Simulation summary

According to DFT (PBE), Gd2CdS4 in Fd-3m has a volume per atom of 26.4 Å^3/atom.

At the DFT (PBE) level, HfNi2ZnSb2 in R3m shows a volume per atom of 18.6 Å^3/atom.